Computed values

crystal  space group  system  method  result
(111) surface of CdF2  -  top Cd atom (originally bonded to 7 F) carrying 1 CO, 1.50 nm² cell  r2SCAN+rVV10  Bader atomic charge of Cd 1.50 e; total ligand charge from Bader analysis 0.07 e; Δz of the Cd atom (positive outward) 0.04 Å; bond length from the Cd atom to its nearest bonded surface atom 2.29 Å; CN of Cd to the surface (remaining bonds, excluding ligands) 7
ZrSiO4  I41/amd  Cd on Si's site  r2SCAN  Q_Bader(Cd), q = +2 1.27 e; Q_Bader(Cd), q = +1 1.27 e; Q_Bader(Cd), q = -1 1.40 e; Q_Bader(Cd), q = -2 1.28 e